First-principles data

## HZO in P2/c
PET-OMAD-S (machine-learned potential) results
bulk modulus: 178 GPa

## Zr2MoPt in Fm-3m
PET-OMAD-S (machine-learned potential) results
bulk modulus: 169 GPa

## MgLaAg2Cu2 in P-3m1
HSE06 hybrid DFT results
bulk modulus: 66 GPa

## Sn5CdS6 in C2/m
DFT (PBEsol) results
bulk modulus: 59 GPa

## YInBr6 in C2
rVV10 results
bulk modulus: 15 GPa

## Hf4Sb3AsBi4 in I4mm
PET-OMat-S (machine-learned potential) results
bulk modulus: 82 GPa

## NiAgIn in F-43m
PET-OMat-S (machine-learned potential) results
bulk modulus: 82 GPa

## Mg2RuGa in P63/mmc
DFT (PBEsol) results
bulk modulus: 92 GPa